Calculated properties

## HF-adsorbed fluorinated m-HfO2(-111) (rearranged, with surface F, 4.6 HF/nm²), 1.31 nm² cell
r2SCAN+rVV10 results
remark: a rebuilt layer, which a real surface needn't reach; from a provisional projection
mean ICOHP in the starting surface of the oxygen–hafnium back bonds that remain intact, surface O subsequently bonded to 1 added H: -5.17 eV
⟨ICOHP⟩ of intact O–Hf backbonds, after modification, surface O with 1 added H: -4.54 eV